DFT results

non-SCC DFTB (tight binding) gives BN (F-43m) (+2.4% uniaxial strain along [001], other dimensions held) an elastic strain energy of 7.051 meV atom⁻¹ and a uniaxial stress σ (positive in tension) of 14.59 GPa.

TM gives rock-salt CdS (Fm-3m) (+2% biaxial strain in the (111) plane) an elastic strain energy of 5.553 meV atom⁻¹ and an average in-plane stress (σxx + σyy)/2 (tensile > 0) of 2.376 GPa.